1. aqueous cleavage of the Si-N bond of Si(NH2)-NH at a corner of the cage Si4(NH)6, whose other corners bear H (a cluster model of silicon nitride) by water, competing direct path, no adduct formed, not the lowest path found, 3 extra explicit waters, pure water: PBE0-D3(BJ)/SMD//B3LYP-D4 (remark: this method missed its lab check; ωB97M-V's Si-N barriers are far below those from measured etch rates) Gibbs energy barrier at 25 °C (largest rise from the reactants or any minimum reached first) 83.0 kJ/mol
2. H$_{3}$PO$_{4}$ attack on a Si(OSiH$_{3}$)(OH)F-OSiH$_{3}$ cluster representing SiO$_{2}$ with Si–O bond rupture in aqueous medium, 3 extra explicit H2O, [etchant] = 1 M, associative pathway: ωB97M-V/SMD//B3LYP-D4 (remark: this method missed its lab check) Gibbs energy barrier at 25 °C (largest rise from the reactants or any minimum reached first) 53.9 kJ/mol, log10 of the Eyring rate per bond in s⁻¹ (25 °C, 1 mol/L of etchant) 3.4, log10 of the second-order Eyring rate constant per bond in L mol⁻¹ s⁻¹ (25 °C, dilute limit) 3.4
3. Si–O bond-breaking reaction of the SiO$_{2}$ model cluster Si(OH)F$_{2}$-OSiH$_{3}$ with AcOH in water, with 3 extra explicit water molecules and 1 M etchant, via an associative route other than the lowest route identified: LC-ωPBE-D3(BJ)/SMD//B3LYP-D4 (remark: this method missed its lab check) Gibbs energy barrier at 25 °C (largest rise from the reactants or any minimum reached first) 78.2 kJ/mol
4. the aqueous cleavage of the Si-Si bond of Si(SiH3)3-SiH3 (a cluster model of silicon) by OH⁻, 3 further explicit waters, etchant at 1 mol/L, an alternative to the lowest path found, associative path: r2SCAN-D4/SMD//B3LYP-D4 (remark: this method missed its lab check) Gibbs energy barrier at 25 °C (largest rise from the reactants or any minimum reached first) 79.3 kJ/mol
5. the aqueous cleavage of the Si-C bond of Si(OH)3-CH2SiH3 (a cluster model of SiC or SiCO) by HF, 1 further explicit water, etchant at 1 mol/L, dissociative path: LC-ωPBE-D3(BJ)/SMD//B3LYP-D4 (remark: this method missed its lab check) Gibbs energy barrier at 25 °C (largest rise from the reactants or any minimum reached first) 164.7 kJ/mol, log10 of the Eyring rate per bond in s⁻¹ (25 °C, 1 mol/L of etchant) -16.1
6. the aqueous cleavage of the Si-O bond of Si(OH)F2-OSiH3 (a cluster model of SiO2) by F⁻, 2 further explicit waters, etchant at 1 mol/L, an alternative to the lowest path found, associative path: DLPNO-CCSD(T)/CBS//B3LYP-D4 plus ωB97M-V/SMD solvation (remark: this method missed its lab check) Gibbs energy barrier at 25 °C (largest rise from the reactants or any minimum reached first) 87.7 kJ/mol
7. aqueous-phase Si–C scission by HF$_{2}$⁻ in the Si(OH)$_{2}$F-CH$_{2}$SiH$_{3}$ cluster model of SiC or SiCO, 3 extra explicit H2O, [etchant] = 1 M, associative pathway: LC-ωPBE-D3(BJ)/SMD//B3LYP-D4 (remark: this method missed its lab check) Gibbs energy barrier at 25 °C (largest rise from the reactants or any minimum reached first) 143.1 kJ/mol, log10 of the Eyring rate per bond in s⁻¹ (25 °C, 1 mol/L of etchant) -12.3
8. the aqueous cleavage of the P-O bond of PO(OH)2-OSi(OH)3 (a cluster model of phosphosilicate glass) by water, 3 further explicit waters, in pure water, associative path: ωB97M-V/SMD//B3LYP-D4 (remark: this method missed its lab check) Gibbs energy barrier at 25 °C (largest rise from the reactants or any minimum reached first) 137.9 kJ/mol, log10 of the Eyring rate per bond in s⁻¹ (25 °C, in pure water) -11.4
9. Si-Si bond scission by OH⁻(aq) in Si(OSiH$_{3}$)$_{2}$(SiH$_{3}$)-SiH$_{3}$ (a molecular model of Si under native oxide), 3 extra explicit H2O, [etchant] = 1 M, associative pathway: ωB97M-V/C-PCM//B3LYP-D4 (remark: this method missed its lab check; rough, as its top isn't a saddle) Gibbs energy barrier at 25 °C (largest rise from the reactants or any minimum reached first) 43.0 kJ/mol, log10 of the Eyring rate per bond in s⁻¹ (25 °C, 1 mol/L of etchant) 5.3
10. aqueous cleavage of the Si-As bond of Si(OH)3-AsH2 (a cluster model of arsenic-doped silicon) by F⁻, 3 extra explicit H2O, [etchant] = 1 M, associative pathway: r2SCAN-D4/SMD//B3LYP-D4 (remark: this method missed its lab check) Gibbs energy barrier at 25 °C (largest rise from the reactants or any minimum reached first) 35.8 kJ/mol, log10 of the Eyring rate per bond in s⁻¹ (25 °C, 1 mol/L of etchant) 6.5
11. aqueous cleavage of the Si-N bond of Si(SiH3)(NH2)2-NHSiH3 (a cluster model of silicon-rich nitride) by H3PO4, with 3 extra explicit water molecules and 1 M etchant, via an associative route other than the lowest route identified: ωB97M-V/SMD//B3LYP-D4 (remark: this method missed its lab check; rough, as a constrained structure stands in for a saddle; ωB97M-V's Si-N barriers are far below those from measured etch rates) Gibbs energy barrier at 25 °C (largest rise from the reactants or any minimum reached first) 74.3 kJ/mol
12. acidic hydrolysis of PH(O)(OCH$_{2}$CH$_{3}$)-OCH$_{2}$CH$_{3}$ at the P-O bond by H$_{3}$O⁺ in aqueous solution, 3 extra explicit H2O, [etchant] = 1 M, associative pathway: ωB97M-V/SMD//B3LYP-D4 (remark: this method missed its lab check; a lower path may exist; probably too high, as the hydronium must stay beside the bond) Gibbs energy barrier at 25 °C (largest rise from the reactants or any minimum reached first) 116.8 kJ/mol, log10 of the Eyring rate per bond in s⁻¹ (25 °C, 1 mol/L of etchant) -7.7, log10 of the second-order Eyring rate constant per bond in L mol⁻¹ s⁻¹ (25 °C, dilute limit) -7.7
13. aqueous oxidation of the Si-Sb bond of SiH2(OH)-SbH2 (a cluster model of antimony-doped silicon) by HO2⁻, with 3 extra water molecules treated explicitly, 1 mol L⁻¹ etchant, oxidation via a multistep mechanism: PBE0-D3(BJ)/SMD//B3LYP-D4 (remark: this method missed its lab check) Gibbs energy barrier at 25 °C (largest rise from the reactants or any minimum reached first) 40.2 kJ/mol, log10 of the Eyring rate per bond in s⁻¹ (25 °C, 1 mol/L of etchant) 5.8
14. aqueous cleavage of the Si-N bond of SiF3-N(SiH3)2 (a cluster model of silicon nitride) by water (helped by NH4⁺), with 3 extra explicit water molecules and 1 M etchant, via an associative route other than the lowest route identified: r2SCAN-D4/SMD//B3LYP-D4 (remark: this method missed its lab check; ωB97M-V's Si-N barriers are far below those from measured etch rates) Gibbs energy barrier at 25 °C (largest rise from the reactants or any minimum reached first) 40.1 kJ/mol
15. aqueous-phase oxidation of SiHF$_{2}$-H at the Si-H bond by the HO$_{2}$⁻ anion, with 3 extra water molecules treated explicitly, 1 mol L⁻¹ etchant, oxidation via a multistep mechanism: r2SCAN-D4/SMD//B3LYP-D4 (remark: this method missed its lab check) Gibbs energy barrier at 25 °C (largest rise from the reactants or any minimum reached first) 78.0 kJ/mol, log10 of the Eyring rate per bond in s⁻¹ (25 °C, 1 mol/L of etchant) -0.9
16. HF-aided reaction of liquid water with SiH$_{2}$(SiH$_{3}$)-Br (a cluster model of silicon after a halogen etch) that breaks the Si-Br bond, 3 extra explicit H2O, [etchant] = 1 M, associative pathway: ωB97M-V/C-PCM//B3LYP-D4 (remark: this method missed its lab check; rough, as its top isn't a saddle) Gibbs energy barrier at 25 °C (largest rise from the reactants or any minimum reached first, even off the path) 41.7 kJ/mol, log10 of the Eyring rate per bond in s⁻¹ (25 °C, 1 mol/L of etchant) 5.5
17. aqueous reaction between HF and Ge(OH)$_{3}$-H that breaks the Ge–H bond, 3 extra explicit H2O, [etchant] = 1 M, associative pathway: PBE0-D3(BJ)/SMD//B3LYP-D4 (remark: this method missed its lab check; ωB97M-V's barriers for Ge and SiGe are far above those from measured etch rates) Gibbs energy barrier at 25 °C (largest rise from the reactants or any minimum reached first) 115.9 kJ/mol, log10 of the Eyring rate per bond in s⁻¹ (25 °C, 1 mol/L of etchant) -7.5
18. aqueous cleavage of the Si-N bond of Si(NH2)2-NH in the ring Si(NH2)2NH(SiH2NH)2 (a cluster model of silicon nitride) by HF with H3O⁺, 3 extra explicit H2O, [preassociated etchant] = 1 M, associative mechanism: ωB97M-V/C-PCM//B3LYP-D4 (remark: this method missed its lab check; probably overstates the barrier, as another protonated group would leave first; another path, with a much lower barrier, may be taken instead; ωB97M-V's Si-N barriers are far below those from measured etch rates) Gibbs energy barrier at 25 °C (largest rise from the reactants or any minimum reached first) 32.2 kJ/mol, log10 of the Eyring rate per bond in s⁻¹ (25 °C, 1 mol/L of preassociated etchant) 7.2
19. the aqueous cleavage of the Si-Si bond of Si(OSiH3)2(SiH3)-SiH3 (a cluster model of silicon under its native oxide) by F⁻, 3 further explicit waters, etchant at 1 mol/L, associative path: r2SCAN-D4/SMD//B3LYP-D4 (remark: this method missed its lab check; rough, as its top isn't a saddle) Gibbs energy barrier at 25 °C (largest rise from the reactants or any minimum reached first) 70.7 kJ/mol, log10 of the Eyring rate per bond in s⁻¹ (25 °C, 1 mol/L of etchant) 0.4
20. N(CH$_{3}$)$_{4}$⁺-assisted Si–O cleavage by aqueous OH⁻ in the Si(OH)$_{3}$-OSi(OH)$_{3}$ model of SiO$_{2}$, 3 extra explicit H2O, [preassociated etchant] = 1 M, associative mechanism: LC-ωPBE-D3(BJ)/SMD//B3LYP-D4 (remark: this method missed its lab check) Gibbs energy barrier at 25 °C (largest rise from the reactants or any minimum reached first) 55.7 kJ/mol, log10 of the Eyring rate per bond in s⁻¹ (25 °C, 1 mol/L of preassociated etchant) 3.0
21. H$_{3}$O⁺-assisted cleavage of the Zr–O bond by HF in water for the ZrF$_{3}$-OZr(OH)$_{3}$ cluster model of ZrO$_{2}$, alternative to the lowest reaction path found, bond from metal to entering group formed first, 3 extra explicit waters, c(etchant) = 1 mol/L, etchant fragments already together: ωB97M-V/SMD//B3LYP-D4 (remark: this method missed its lab check; the metal has fewer neighbors than in many solids, so may react far more easily than its film; the metal may hold too few waters; ωB97M-V's barriers on metals are below measured ones; forms with a further bridge, which can be much lower, were left out) Gibbs energy barrier at 25 °C (largest rise from the reactants or any minimum reached first) 59.7 kJ/mol
22. aqueous cleavage of the Si-O bond of Si-OH at a corner of the cage Si4O6, whose other corners bear H (a cluster model of SiO2) by H3PO4, 3 extra explicit H2O, [etchant] = 1 M, associative pathway: ωB97M-V/C-PCM//B3LYP-D4 (remark: this method missed its lab check) Gibbs energy barrier at 25 °C (largest rise from the reactants or any minimum reached first) 48.9 kJ/mol, log10 of the Eyring rate per bond in s⁻¹ (25 °C, 1 mol/L of etchant) 4.2
23. aqueous cleavage of the Si-B bond of Si(OH)3-BH3⁻ (a cluster model of boron-doped silicon) by OH⁻, 3 further explicit waters, etchant at 1 mol/L, a second alternative to the lowest path found, direct path with no adduct: PBE0-D3(BJ)/SMD//B3LYP-D4 (remark: this method missed its lab check; continuum solvation is poor at so high a charge) Gibbs energy barrier at 25 °C (largest rise from the reactants or any minimum reached first) 147.9 kJ/mol
24. oxidative attack of H$_{2}$O$_{2}$ on the Si–Si bond of SiH(OH)$_{2}$–SiH$_{3}$ (a cluster representing silicon) in water, extra explicit H2O: 3, etchant: 1 mol/L, path: alternative to lowest found, mechanism: multistep oxidation: ωB97M-V/SMD//B3LYP-D4 (remark: this method missed its lab check) Gibbs energy barrier at 25 °C (largest rise from the reactants or any minimum reached first) 98.7 kJ/mol